Computed values

PET-OMAD-S (machine-learned potential) gives cubic AlAs$_4$B$_3$ [P$\bar{4}$3m, cubic] a volume per atom of 15.9 Å3/atom.
r²SCAN+rVV10 predicts that rhombohedral Cl$_6$Cs$_2$LiLu [R$\bar{3}$m, rhombohedral] has an electron effective mass of 1.44 m_0.
PBEsol gives cubic Br$_8$CdNa$_6$ [Fm$\bar{3}$m, cubic] an electron effective mass of 0.38 m_0.
PET-OMat-S (machine-learned potential) gives cubic AuPt$_3$ [Pm$\bar{3}$m, cubic] a volume per atom of 16.1 Å3/atom.
PBE+D3(BJ) predicts that trigonal SSeV [P3m1, trigonal] has a volume per atom of 17.8 Å3/atom.
PBEsol gives tetragonal I$_6$PbSnTl$_2$ [P4/mmm, tetragonal] a volume per atom of 45.9 Å3/atom.
SevenNet-l3i5+D3(BJ) (machine-learned potential) predicts that trigonal AlCu$_2$InO$_4$ [P$\bar{3}$m1, trigonal] has an elastic constant C$_{44}$ of 25.17 GPa, a Hill-averaged Poisson ratio of 0.355, a v$_L$ (polycrystal) of 6.088 km/s, a speed of sound (shear waves, polycrystal) of 2.888 km/s and a Debye temperature (elastic) of 424.2 K.
LDA gives monoclinic MgO$_3$Zn$_2$ [Cm, monoclinic] an electron effective mass of 0.21 m_0.
PBE+U predicts that orthorhombic AsCuFeO$_4$ [Pnma, orthorhombic] has a ΔE$_f$ of -1.39 eV per atom.
SevenNet-0 (machine-learned potential) predicts that cubic copper [Fm$\bar{3}$m, cubic] has a G$_H$ of 37.86 GPa, a VRH Young's modulus of 104.4 GPa, a Hill-averaged Poisson ratio of 0.378, a v$_L$ (polycrystal) of 4.649 km/s, a speed of sound (shear waves, polycrystal) of 2.056 km/s and a Debye temperature (elastic) of 303.6 K. When it is measured, the shear modulus is 47 GPa (298 K), the Young's modulus is 124 GPa (fcc), the Poisson's ratio is 0.343 (rolled), the longitudinal speed of sound is 4700 m/s (typical value), the transverse speed of sound is 2325 m/s (fcc) and the Debye temperature is 315 K (3-layer polytype, calorimetric, Debye curve matched to heat capacity at half of 3R).
PBE gives Fe5B2Si [I4/mcm] a lattice constant a of 5.504 angstrom and a c-axis length of 10.29 angstrom. Measurements on Fe5B2Si (I4/mcm) find a = 5.54, c = 10.32 Å (Cr5B3 type).
PBEsol predicts that trigonal Cu$_2$Ni$_6$PdSn$_3$ [P$\bar{3}$m1, trigonal] (-1.5% biaxial strain in the (0001) plane) has a (0001) out-of-plane strain of 1.173 %.
LDA gives tetragonal tungstia [P4/nmm, tetragonal] a bulk modulus of 210 GPa. Experiment gives WO3 (P21/c) a bulk modulus of 27 GPa.
r²SCAN predicts that Zr5Al2C3 [R-3m] (+3% uniaxial strain along [11-20], other dimensions held) has an average nearest-neighbor distance of 2.446 angstrom, a shortest center-to-vertex distance in the Zr coordination polyhedron of 2.255 angstrom and a distance from Zr to its farthest first-shell neighbor of 2.423 angstrom.
CHGNet 0.3.0 (machine-learned potential) gives orthorhombic CoFe$_6$Mn [Pmm2, orthorhombic] (at 4 GPa) a volume per atom of 10.1 Å3/atom.
SevenNet-l3i5 (machine-learned potential) predicts that tetragonal Al$_2$F$_9$Ga [P4/mmm, tetragonal] (-0.5% uniaxial strain along [110]) has a strain energy of 0.143 meV per atom and an axial stress under uniaxial loading (tensile positive) of -0.724 GPa.
PET-OMat-S (machine-learned potential) gives cubic magnesium scandium sulfide [Fd$\bar{3}$m, cubic] (started as I41/amd) a ΔE$_f$ of -1.79 eV per atom.
revPBE predicts that monoclinic FeNiO$_2$ [C2/m, monoclinic] (+1% biaxial strain in the (100) plane) has a net spin moment of 0.00 μ_B/atom.
PET-OMat-S (machine-learned potential) gives monoclinic AgAl$_2$Cu$_3$Ti$_2$ [Pm, monoclinic] (-4.5% biaxial strain in the (010) plane) a strain energy of 46.68 meV per atom and an average in-plane stress (tensile positive) of -12.59 GPa.
PBEsol predicts that monoclinic Ir$_4$Mo$_2$NbSi$_4$Ta [Pm, monoclinic] (-0.8% biaxial strain in the (001) plane) has a distance from Nb to its farthest first-shell neighbor of 3.344 angstrom and a (001) out-of-plane strain of 0.642 %.
PBE predicts that cubic AgCs$_2$F$_6$Ga [Fm$\bar{3}$m, cubic] has a crystallographic density D$_x$ of 5.098 g/cm³, an average nearest-neighbor distance of 2.264 angstrom, a lattice constant a of 8.988 angstrom and an average of the 6 shortest interatomic distances from the Ag site of 2.534 angstrom.
PET-OMat-S (machine-learned potential) predicts that AlGaAs2 [P-4m2] (+0.8% biaxial strain in the (001) plane) has a strain energy of 0.977 meV per atom and an average in-plane stress (tensile positive) of 0.820 GPa.
PBEsol predicts that rhombohedral AlCdInO$_4$ [R3m, rhombohedral] (-0.75% biaxial strain in the (0001) plane) has a lattice constant a of 3.296 angstrom, a c-axis length of 27.18 angstrom, a crystallographic density D$_x$ of 6.201 g/cm³, an average nearest-neighbor distance of 1.996 angstrom, a shortest center-to-vertex distance in the In coordination polyhedron of 2.167 angstrom and a distance from In to its farthest first-shell neighbor of 2.205 angstrom.
PBEsol predicts that Al2TiO5 [Cmc21] (+2% uniaxial strain along [010]) has a strain energy of 3.233 meV per atom and an axial stress under uniaxial loading (tensile positive) of 5.260 GPa.